Calculated properties

r²SCAN run on CaIrZn3 [Cmcm] finished: reflectance (λ = 450 nm) = 50 %, reflectance (λ = 550 nm) = 50 %, reflectance (λ = 633 nm) = 54 %, reflectance (λ = 650 nm) = 55 %
r²SCAN run on Ta₃Nb₂Mo₂ [#166] finished: unscreened Drude plasma frequency ħω_p = 6.40 eV, minimum principal-axis bare plasma energy ħω_p,min = 6.16 eV, lowest-energy plasmon = 10.64 eV, plasmonic figure of merit −ε′/ε″ at 633 nm = 0.09, opaque-surface solar absorptance α_sol = 34 %, luminous transmittance of a 10 nm thick film = 19 %